Compound & Symmetry & Theory & Highest magnetic moment on any atom [Bohr magnetons] & net magnetization [T] & Absolute DOS spin polarization at E_F [%] & Energy change from FM to the most stable non-FM ordering [meV per magnetic atom] \\
\hline
Co7Ge & Fm-3m & r2SCAN & 1.89 & 1.54 & 46 & 100 \\